Simulation summary

Formula; Space group; System; Theory; Remark; Result
V_O–F complex near the a-HfO₂/a-SiO₂ interface; -; 2.7 Å into the amorphous HfO2 from interface 1; HSE06; "one site in one model; the glass itself may hold the carrier; includes a wider rearrangement of the stack; this method missed its lab check"; (+1/-1) charge transition level above the a-HfO₂ VBM 4.79 eV
transition state of the gas-phase oxygen transfer Rh(C2H4)2(acac) + N2O → RhO(C2H4)2(acac) + N2; -; "triplet path; acac: acetylacetonate"; ωB97X-D3(BJ); -; "magnitude of the imaginary vibrational frequency 567 cm^-1; overall charge on the first reactant's atoms by Hirshfeld (stockholder) partitioning 0.41 e; total spin population on the atoms of the first reactant 0.79"
surface reaction SiH₄_ads → SiH₃_ads + H_ads on C54-type TiSi₂(131) terminated by both Si and Ti atoms (axis convention a < b < c); -; -; optB88-vdW//rev-vdW-DF2; not checked against measurements; reaction energy for separately adsorbed reactants and products -0.52 eV
aluminum nitride; -; complex formed by a substitutional Mg impurity at the Al site and an Al vacancy defect (MgAl–VAl), net spin 2 μB at charge 0 and 3 μB at charge -1; HSE06; "the spin is unsure; may be a broken-symmetry spin state; such values missed their lab check"; "energy released on relaxing charge state 0 from the equilibrium geometry of charge state -1 to its own 0.46 eV; Huang–Rhys factor S for relaxation in charge state 0 from the geometry of charge state -1 7.0; ħω_eff, charge state q = 0, along the 0/-1 configuration coordinate 51 meV; energy released on relaxing charge state -1 from the equilibrium geometry of charge state 0 to its own 0.45 eV; Huang–Rhys factor S for relaxation in charge state -1 from the geometry of charge state 0 6.9; ħω_eff, charge state q = -1, along the 0/-1 configuration coordinate 50 meV"
β-silicon nitride; P6₃/m; complex formed by a substitutional Mg impurity at the Si site and a substitutional Ti impurity at the Si site (MgSi–TiSi), net spin 0 μB at charge 0 and 1 μB at charge -1, in a metastable form at charge -1; HSE06; -; "(−/0) CTL above the VBM 1.12 eV; (−/0) CTL below the CBM 4.65 eV"
a-InGaZnO (In:Ga:Zn = 2:1:3); -; Zn atom (bonded to 5 O at 1.94 to 2.30 Å), defect-free, quenched sample 4; r2SCAN with semicore states; "such values missed their lab check; a learned potential made the glass"; ⁶⁷Zn quadrupole coupling constant (C_Q) -19.6 MHz
germanium; -; complex formed by a substitutional Si atom and a Ge vacancy (SiGe–VGe), net spin 2 μB at charge -2 and 1 μB at charge -3; HISS; "the spin is unsure; the pair isn't bound at some charges; such barriers missed their lab check, and real ones can be far lower"; "classical barrier for electron capture at charge state -2 (configuration-coordinate diagram) 0.04 eV; electron capture barrier from Marcus theory (initial charge state -2) 0.06 eV"
F interstitial near the amorphous HfO₂/amorphous InGaZn₄O₇ interface; -; 0.0 Å into the amorphous InGaZn4O7 from interface 1, bonded to 2 Hf + 1 Zn at charge -1, Fermi level at the VBM of amorphous InGaZn4O7, against F2 molecules; HISS; "one site in one model; includes a wider rearrangement of the stack; not checked against measurements"; formation energy (q = -1) 0.24 eV
pristine Pd(111); -; ordered monolayer of the phosphonic acid C8H19O3P (R-PO(OH)2 → RPO3H* + ½ H2, R = octyl), 3.81 molecules per nm², 1 per cell; optB88-vdW on rev-vdW-DF2 geometries; "not checked against measurements; r2SCAN+rVV10's magnetism here may be an artefact; without spin, though the layer may be magnetic"; energy change per molecule on reaction of the gas with the uncoated surface (negative if energy is released) -2.02 eV
Si-doped wurtzite AlN with Si on 6.25% of cation sites and charge-compensating vacancies on 2.08% of cation sites; -; (0001) film at +2% biaxial strain, one quasi-random Al44Si3N48 cell, lowest unconstrained path found for polarization reversal in 48 formula units; PBEsol; not checked against measurements; barrier height for polarization switching 63.0 meV per formula unit
reaction ZrCp2Cl2* + Al(CH3)2* → ZrCp2Cl* + Al(CH3)2Cl* on Al-terminated D023-ZrAl3(110); -; -; harmonic transition-state theory on RPBE//rev-vdW-DF2; only an estimate, as no saddle converged; "log10 of the forward rate constant in site⁻¹ s⁻¹ at 200 °C and unit coverages 5.2; log10 of the forward rate constant in site⁻¹ s⁻¹ at 300 °C and unit coverages 6.4; log10 of the forward rate constant in site⁻¹ s⁻¹ at 400 °C and unit coverages 7.3; log10(k_rev/s⁻¹) at 300 °C, per site at unit coverages 4.9"
a-InGaZnO (In:Ga:Zn = 1:3:6); -; Zn atom (bonded to 4 O at 1.87 to 2.14 Å), defect-free, quenched sample 7; r2SCAN with semicore states; "such values missed their lab check; a learned potential made the glass"; ⁶⁷Zn quadrupole coupling constant (C_Q) -31.3 MHz
AuAl2; Fm-3m; Be migration by the vacancy mechanism, on Al's site, paired with a vacancy of Al; optB86b-vdW on r2SCAN geometries; the same calculation in r2SCAN missed its lab check; activation energy for diffusion with a frozen-in vacancy concentration 1.13 eV
amorphous ternary oxide containing gallium and zinc in a mole ratio of 1 to 1; -; "Zn atom (bonded to 4 O; 3.78 Å from the defect) at interstitial H (charge +1; as a hydroxyl; nearest metals Ga at 2.4 Å, Zn at 2.5 Å, Ga at 2.6 Å, Zn at 3.1 Å and Zn at 3.1 Å)"; HSE06 on r2SCAN geometries; "such values missed their lab check; a learned potential made the glass; includes a lasting rearrangement of the glass"; ⁶⁷Zn quadrupole coupling constant (C_Q) 23.9 MHz
reaction CoCp(CO)2* → CoCp(CO)* + CO* on Co/Si-terminated CoSi(100) precovered with 2.6 N(CH3)2 per nm²; -; 1.56 nm² cell; optB88-vdW//rev-vdW-DF2; "the same calculation in rev-vdW-DF2 missed its lab check on clean surfaces' barriers; an adsorbed state may be short-lived; no saddle, as the path falls straight to the products"; ΔE_max of the proposed path vs. adsorbed reactant 0.29 eV
wurtzite GaN; P63mc; B on Ga's site next to F on N's site, charge +1, spin 1/2, about C1 symmetry, nucleus: F with 2 Ga at 1.95 to 1.97 Å, part of the defect, 2.59 Å from the atom with the most spin; HSE06; this charge is never the stable one; "spin-up minus spin-down electron count in the atom's Voronoi cell 0.128 electrons; s-orbital spin population in the atom's PAW sphere 0.013 electrons; net p-electron spin within the atom's projector augmented-wave sphere 0.036 electrons"
single adsorbed gallium atom on bare (0001)-oriented theta-TaN terminated by its tantalum plane; -; -; transition-state theory on r2SCAN+rVV10 with rev-vdW-DF2's prefactor; "this method missed its lab check on barriers; the slab's magnetism may be an artefact"; "per-path rate constant for hopping in the lowest-barrier direction at 25 °C 6.6e+07 s⁻¹; per-path rate constant for hopping in the lowest-barrier direction at 100 °C 5.6e+08 s⁻¹; per-path rate constant for hopping in the lowest-barrier direction at 250 °C 6.5e+09 s⁻¹; per-path rate constant for hopping in the lowest-barrier direction at 400 °C 2.5e+10 s⁻¹"
a single Pt adatom on Mo(110) under 1.5% of biaxial compression; -; -; r2SCAN+rVV10; this method missed its lab check on metal adatoms; energy of adsorption from the free atom (negative for stable adsorption) -6.667 eV
Pd monomer on Cu(100); -; -; transition-state theory on PBEsol with r2SCAN+rVV10's prefactor; the same calculation in r2SCAN+rVV10 missed its lab check on barriers; "per-path rate constant for hopping in the lowest-barrier direction at 25 °C 0.41 s⁻¹; per-path rate constant for hopping in the lowest-barrier direction at 100 °C 160 s⁻¹; per-path rate constant for hopping in the lowest-barrier direction at 250 °C 140000 s⁻¹; per-path rate constant for hopping in the lowest-barrier direction at 400 °C 6.1e+06 s⁻¹"
amorphous In-Ga-Zn oxide (In:Ga:Zn = 1:3:2); -; "Zn atom (bonded to 4 O; 3.89 Å from the defect) at interstitial H (charge -1; as H on metal; nearest metals Zn at 1.6 Å, Ga at 1.9 Å, Ga at 2.7 Å, Zn at 2.7 Å and Zn at 3.6 Å)"; r²SCAN; "such values missed their lab check; a learned potential made the glass; usually not the lowest form at this charge"; "⁶⁷Zn quadrupole coupling constant (C_Q) -22.0 MHz; asymmetry parameter η of the electric field gradient tensor 0.67"
amorphous In-Ga-Zn oxide (In:Ga:Zn = 10:1:1); -; "O atom (of a hydroxyl; neighbours In at 2.15 Å (which has 5 O), In at 2.16 Å (5 O), In at 2.33 Å (6 O); H at 0.968 Å; 0.97 Å from the defect) at interstitial H (charge +1; as a hydroxyl; nearest metals In at 2.7 Å, In at 2.7 Å, In at 2.9 Å, Zn at 3.1 Å and In at 3.1 Å)"; LAK on r2SCAN geometries; "such values missed their lab check; a learned potential made the glass"; "¹⁷O QCC (C_Q) -7.28 MHz; asymmetry parameter η of the electric field gradient tensor 0.60"
glassy InGaZnO₄; -; "In atom (bonded to 5 O and 1 H; to 6 O without the defect; 1.83 Å from the defect) at an O vacancy holding one H (charge -1; as H on metal; the missing O was bonded to 3 In and 1 Zn; nearest metals In at 2.1 Å, In at 2.1 Å, In at 2.4 Å, Zn at 2.4 Å and Zn at 3.0 Å)"; HSE06 on r2SCAN geometries; "such values missed their lab check, which had only other elements; a learned potential made the glass; it may ionize in a larger cell; metals trap two of the electrons, and in HSE06 such forms are almost never as stable as charge +1"; QCC C_Q for In-115 -295 MHz
the reaction Rh(MeCp)(chd)* + O* → Rh(MeCp)* + cyclo[CH(O)CHCH2CH2CHCH]* on Rh(100); -; chd: 1,3-cyclohexadiene; rev-vdW-DF2; "this method puts whole depositions too far uphill; an adsorbed state has a lower form, perhaps behind a barrier; a ligand is bound by another atom than usual; an adsorbate's ring lies on the surface, and has nearly left its metal"; reaction energy for separately adsorbed reactants and products -2.25 eV
dimerized Si(100) slab (2×1 reconstruction, one terminal H per dimer atom); -; "band of the symmetric Si-O stretch of O bonded to C and Si (mixed with the skeletal bend at CH bonded to two C; the lower in wavenumber of 2 such; one mode per cell) at the reacting site after the step Si-H* + SiPh(OMe)3 → Si-SiPh(OMe)2* + MeOH, 1.2 nm² cell"; PBEsol; the product may have lower forms; harmonic normal-mode frequency 672 cm^-1
Ir interstitial in a-HfAl₂O₅; -; charge +3, Fermi level at mid-gap, mean over cells' lowest sites; DD-PBE0 on r2SCAN geometries; "not checked against measurements; a learned potential made the glass; the glass settled further in some cells"; solution energy relative to a free Ir atom -2.61 eV
HZO; Cmmm; substitutional La impurity at the Zr site (LaZr); r2SCAN with HSE06 band edges; "the carriers may be the host's own; a charge may not be stable; this method missed its lab check"; most positive stable charge state 1 e
HCl-dosed hydroxylated m-HfO₂(001), 7.6 bridging OH/nm² before dosing and 0.9 HCl/nm² adsorbed; -; 1.05 nm² cell; HSE06//r2SCAN+rVV10; -; modification-induced vacuum level shift, measured against the potential deep inside the slab -0.04 eV
bare monoclinic ZrO2(-111); -; gain peak (mostly the umbrella of CH3 bonded to Si) in the infrared difference spectrum (after less before, reacting groups only, field normal to the surface, 20 cm-1 line width) of the step SiMe3(NMe2) → SiMe3* + NMe2*, 1.3 nm² cell; r2SCAN+rVV10; "such values missed their lab check in r2SCAN+rVV10; the product may have lower forms"; harmonic normal-mode frequency 1268 cm^-1
ferroelectric Pca2_1 ZrO₂(001) film sandwiched between Ti-terminated TiN(111) electrodes under short-circuit conditions; -; 8 cation planes thick, rock-salt TiN strained to fit the film, abrupt single-domain model, polarization counted from cubic fluorite, polarized from bottom to top, with one O moved from the film's outermost layer into the electrode at the bottom interface, one per 80 Å², neutral cell; LDA on r2SCAN+rVV10 geometries; "the same calculation in r2SCAN+rVV10 missed its lab check; an electrode reconstructed; the defect may be spread over several sites"; energy with that O displaced into the electrode, relative to leaving it in place 0.46 eV
ruthenium metal; Fm3̄m; under a constant hydrostatic tension of 2 GPa, in shear on (111) along [11-2], other stresses relaxed, stress and strain counted from the hydrostatic state; r²SCAN; past the first instability in r2SCAN; "volumetric strain at a shear strain of 10.5% 0.4 %; volumetric strain at a shear strain of 14% 0.8 %; volumetric strain at a shear strain of 17.5% 1.2 %; volumetric strain at a shear strain of 21% 1.6 %; volumetric strain at a shear strain of 24.5% 2.1 %"
gallium(III) phosphide; F4̄3m; Zn_Ga at the P core of the 30° Shockley partial dislocation, Burgers vector 1/6⟨112⟩, line along ⟨110⟩, glide plane (111), core structure: glide set, with its core atoms paired along the line, one defect per 15.4 Å of line; HSE06 on r2SCAN geometries; "the same calculation in r2SCAN missed its lab check in Si; includes the potential of a charged line, which depends on the cell"; "E_b to the dislocation (E_b > 0 attractive), E_F − E_VBM = 0.36 eV 0.45 eV; E_b to the dislocation (E_b > 0 attractive), E_F − E_VBM = 1.34 eV 0.45 eV"
osmium; P6₃/mmc; interstitial F diffusion; RPBE on rescaled r2SCAN geometries; "not checked against measurements; reaching this path from the most stable site may cost more"; "diffusion barrier along [001] without ZPE correction 0.97 eV; migration energy E_m along [001] including r2SCAN ZPE 0.90 eV"